DFT results

[EAM (force field)] NiPt7 (Fm-3m): bulk modulus = 282 GPa
[SevenNet-0+D3(BJ) (machine-learned potential)] C6H8FNS2 (P41): bulk modulus = 11 GPa